formula; space group; system; method; remark; result; lab value
NbVP; P31m; neutral vacant Nb site, supercell size: 27 atoms; LDA; -; DOS near E_F (about ±0.4 eV) 0.798 states/eV per atom; -
AuCoS2; P2/c; (010) surface, 6.6 Å film; r2SCAN; -; "mean nearest-neighbour distance 2.211 angstrom; film thickness t from the outermost nuclear positions 4.972 angstrom; shortest interatomic distance 2.118 angstrom"; -
Ti3VO8; Immm; (010) surface, 9.7 Å film; PBEsol; -; WF 5.88 eV; -
IrCo₄Ag₃; P3m1; -; PBEsol; -; "DOS near E_F (about ±0.2 eV) 0.756 states/eV per atom; spin polarisation in the vicinity of the Fermi level -28.95 %; modulus of rigidity (Hill average) 64.46 GPa; Young's modulus (Voigt–Reuss–Hill average) 173.5 GPa; second-order elastic constant C11 328.9 GPa; second-order elastic constant C12 158.1 GPa"; -
Hf10Ga6N; P-31m; (10-11) surface, 8.7 Å film; HSE06; -; WF 3.56 eV; -
Mo₂Ga₂C; P6₃/mmc; -; r²SCAN+D3(BJ); -; heat of formation -0.17 eV atom⁻¹; -
Nb₃WTe₈; -; nanosheet; PBEsol; -; DOS near E_F (about ±0.4 eV) 0.866 states/eV per atom; -
TiPd₆In; P4/mmm; neutral vacant Pd site (next to 2 In, 8 Pd and 2 Ti), pure-element reservoirs, 32-atom supercell; r²SCAN+D3(BJ)-ATM; -; ΔE_f 1.79 eV; -
Sc₂MnPt₉; P4/mmm; neutral N interstitial defect, supercell size: 24 atoms; HSEsol; -; "M_tot per cell 11.9 μB; largest local magnetic moment (spin contribution) 4.326 μB"; -
Sc4Cu2ZnAl; R-3m; (11-20) surface, 4.6 Å film; r2SCAN; -; WF 3.69 eV; -
Mg₂Y₃In; P3̄m1; -; r2SCAN; -; DOS near E_F (about ±0.4 eV) 0.770 states/eV per atom; -
ordered Sr₀.₅Ca₀.₅O; P4/mmm; neutral Ca self-interstitial, supercell size: 32 atoms; r2SCAN; -; "calculated largest energy gap near the Fermi level 3.428 eV; calculated gap between the highest occupied and lowest unoccupied levels 0.000 eV"; -
cerium sesquisulfide; -; (001) slab, thickness ≈ 8 Å; HSE06; -; largest local magnetic moment (spin contribution) 0.967 μB; -
copper(III) fluoride; -; Br atom occupying a F lattice site in a sheet, 1 of 24 replaced; MS1; doubtful; ionization potential 9.30 eV; -
InGa₃N₂As₂; Pm; Sn atom occupying an As lattice site (next to 3 Ga and 1 In), 1 of 8 replaced; BEEF-vdW; -; DOS near E_F (about ±0.4 eV) 0.138 states/eV per atom; -
Cu3Sn; I4/mmm; -; r²SCAN+SOC; -; heat of formation 0.07 eV atom⁻¹; Cu3Sn (phase not stated): formation enthalpy -8 kcal/mol (298 K)
TaNiSi; R3̄m; -; r2SCAN; -; DOS near E_F (about ±0.2 eV) 0.518 states/eV per atom; -
Nb2Ti3C5; C2/m; (110) surface, 8.7 Å film; r²SCAN+D3(BJ)-ATM; -; DOS near E_F (about ±0.2 eV) 0.311 states/eV per atom; -
La3CSb; P63/mmc; Bi substituting for Sb, 1 in 6; r2SCAN; -; DOS near E_F (about ±0.4 eV) 0.807 states/eV per atom; -
HfVO₄; C2/m; (100) slab, 6.0-Å-thick slab; r2SCAN; -; ionization potential 5.49 eV; -
Sc₆Sb₂As₃Te; C2/m; neutral Sc self-interstitial, supercell size: 36 atoms; optB88-vdW; -; DOS near E_F (about ±0.4 eV) 0.442 states/eV per atom; -
Hf₂NbC₃; I4/mmm; -; PET-OMAD-S (machine-learned potential); -; "second-order elastic constant C44 132.3 GPa; Poisson's ratio (Voigt–Reuss–Hill average) 0.227; polycrystalline P-wave velocity 6.401 km s⁻¹; polycrystalline transverse sound velocity 3.805 km s⁻¹; Debye temperature from elastic constants 551.2 K"; -
Ga₄BP₄Sb; -; (112̄0) slab, slab thickness of about 8 Å, indexed in the ordered cell, P atoms nearest the surface replaced with As; HISS; -; electron affinity (EA) 4.07 eV; -
Ag₅PO₄Se; P4/nmm; Sb atom occupying a P lattice site, 1 of 4 replaced; r²SCAN+D3(BJ)-ATM; -; "calculated largest energy gap near the Fermi level 0.395 eV; calculated gap between the highest occupied and lowest unoccupied levels 0.395 eV"; -